Calculations on an isolated sheet of ordered Sb<sub>2</sub>Se<sub>1.5</sub>Te<sub>1.5</sub> (Pm, no. 6) (thickness of 2 layers) with PBE+D3(BJ) yield a mean electron mass of 0.11 m_e. Calculations on the MnS (1 1 0) surface (Fm-3m, no. 225) (5.1 Å slab) with LDA yield a work function of 4.63 eV. With PBE+D3(BJ), we obtain for TiMoS<sub>3</sub>Se (P3m1, no. 156) (remark: doubtful) a density of states within about 0.4 eV of the Fermi level of 0.272 states/eV per atom. With optB88-vdW, we obtain for an isolated sheet of ordered Hf<sub>0.5</sub>Zr<sub>0.5</sub>Se<sub>2</sub> (C2/m, no. 12) (1-layer-thick film) (remark: doubtful) a mean electron mass of 0.32 m_e.